DFT results

Compound  System  Theory  Remark  Result
the gas-phase reaction MoO2Br2 + Si(OH)(CH3)(OSiH3)2 → MoO2(OSi(CH3)(OSiH3)2)Br + HBr  second reactant: a molecular model of a silanol beside a methyl; surface modeled: a low-k organosilicate  PW6B95-D3(BJ)//ωB97X-D3(BJ)  not checked against measurements  ΔH‡ (298 K, singlet path, vs. separated reactants) 19.1 kJ/mol
gas-phase addition MoO2(acac)2 + H2 → MoH(O)(acac)2(OH)  acac: acetylacetonate  r2SCAN-D4//ωB97X-D3(BJ)  not checked against measurements  ΔH‡ (298 K, singlet path, vs. separated reactants) 195.5 kJ/mol
gas-phase reaction TiCl4 + cyclo[CH2SiH2CH2SiH2] → Ti(CH2SiH2CH2SiH2Cl)Cl3  second reactant: a molecular model of a carbosilane ring of two Si; surface modeled: a low-k organosilicate  CCSD(T)//ωB97X-D3(BJ)  not checked against measurements; another of the model's groups binds in the highest saddle, which may lie too low; its basis overbinds saddles with such heavy atoms, so the barrier is probably too low  ΔH‡ (298 K, singlet path, vs. separated reactants) 125.0 kJ/mol
gas-phase reaction SbH2(NHtBu) → SbH2(NH2) + Me2C=CH2  -  ωB97M(2)//PBE0-D3(BJ)  not checked against measurements  enthalpy of activation at 298 K (one step) 280.5 kJ/mol
the gas-phase reaction In(OtBu) → In(OH) + Me2C=CH2  -  r2SCAN-D4//PBE0-D3(BJ)  not checked against measurements  enthalpy of activation at 298 K (one step) 240.2 kJ/mol
gas-phase oxidative addition RhCp + HI → RhHCpI  -  PBE0-D3(BJ)//ωB97X-D3(BJ)  the same calculation in ωB97M-V missed its lab check on activation energies  transition-state enthalpy relative to the separated reactants at 298 K for the triplet pathway -71.5 kJ/mol
gas-phase reaction HfI4 + Si(NH2)4 → Hf(NHSi(NH2)3)I3 + HI  second reactant: a molecular model of an amino group; surface modeled: silicon nitride  PBE0-D3(BJ)//ωB97X-D3(BJ)  not checked against measurements; another of the model's groups binds in the highest saddle, which may lie too low  ΔH‡ (298 K, singlet path, vs. separated reactants) -18.3 kJ/mol
the gas-phase reaction AlH2(CH3CH(CH3)O) → AlH2(CH3) + CH3CHO  -  CCSD(T)//PBE0-D3(BJ)  the same calculation in ωB97M-V missed its lab check on main-group barriers; the saddle lies below the separated products  activation enthalpy at 298 K (one step) 166.2 kJ/mol
gas-phase reaction Te(OiPr)2 + H2O → Te(OH)(OiPr) + iPrOH  -  ωB97M(2)//PBE0-D3(BJ)  not checked against measurements; the barrier from the reactants' complex may be much higher  Δ‡H (one step, 298 K, from separated reactants) 62.7 kJ/mol
gas-phase reaction BHF2 → BF + HF  -  optB88-vdW//PBE0-D3(BJ)  the same calculation in ωB97M-V missed its lab check on main-group barriers  activation enthalpy at 298 K (one step) 395.1 kJ/mol
gas-phase reaction Si(NEt2)(OMe)3 → SiH(OMe)3 + EtN=CHMe  -  CCSD(T)//PBE0-D3(BJ)  not checked against measurements  enthalpy of activation at 298 K (one step) 306.6 kJ/mol
homogeneous gas reaction in which Pt(CH3)2 oxidatively adds CH3OH to afford PtH(CH3O)(CH3)2  -  ωB97M-V//ωB97X-D3(BJ)  this method missed its lab check on activation energies  ΔH‡ (298 K, singlet path, vs. separated reactants) 71.0 kJ/mol
gas-phase reaction HfMe4 + H2S → HfMe3(SH) + CH4  -  r2SCAN-D4//PBE0-D3(BJ)  not checked against measurements; the barrier from the reactants' complex may be much higher  Δ‡H (one step, 298 K, from separated reactants) 10.1 kJ/mol
gas-phase reaction Al(CH3CH(CH3)O)(CH3)2 + SiCl(OSiH3)3 → Al(CH3)2Cl + Si(OSiH3)3(OCH(CH3)2)  second reactant: a molecular model of a chloride; surface modeled: silica  PBE0-D3(BJ)//ωB97X-D3(BJ)  not checked against measurements  ΔH‡ (298 K, singlet path, vs. separated reactants) -33.0 kJ/mol
homogeneous gas-phase protolytic reaction between ScCl3 and HCOOH producing Sc(HCOO)Cl2 and HCl  -  ωB97M-V//ωB97X-D3(BJ)  this method missed its lab check on activation energies; the saddle lies below the separated products  ΔH‡ (298 K, singlet path, vs. separated reactants) -69.7 kJ/mol
gas-phase reaction Co(MeCp)(C2H4)2 + H2 → CoH(C2H4)2 + MeCpH  -  ωB97M(2)//PBE0-D3(BJ)  not checked against measurements; the saddle lies below the separated products; far from the other functionals; the products need a change of spin; a lower saddle may have been missed; oxidative addition wasn't searched  Δ‡H (one step, 298 K, from separated reactants) 297.2 kJ/mol